First-principles data

Calculations on Cr₂FeIr (Immm) with r2SCAN meta-GGA yield a calculated electronic band gap of 0.0 eV.
Calculations on Na₂CaPuO₄ (P2/m) with HSE06 hybrid DFT yield a calculated electronic band gap of 3.5 eV.
With HSE06 hybrid DFT, we obtain for NiRhIrPt (P4mm) a calculated electronic band gap of 0.0 eV.
Calculations on YTaO4 (P21/c) with HSE06 hybrid DFT yield a calculated electronic band gap of 5.4 eV. Experimentally, YTaO4 (phase not stated) has an optical gap of 5.0 eV (luminescence excitation spectrum).
With HSE06 hybrid DFT, we obtain for Ca₃Zr₃WN₈ (R3̄m) a calculated electronic band gap of 1.3 eV.
Calculations on SiO2 (C2/m) with r2SCAN meta-GGA yield a calculated electronic band gap of 6.6 eV. In the lab, SiO2 (phase not stated) shows a band gap of 9.0 eV (indirect).
With HSE06 hybrid DFT, we obtain for Mg₆NiO₈ (Fm3̄m) a calculated electronic band gap of 3.2 eV.
With HSE06 hybrid DFT, we obtain for BaPaAs₂ (R3̄m) a calculated electronic band gap of 0.4 eV.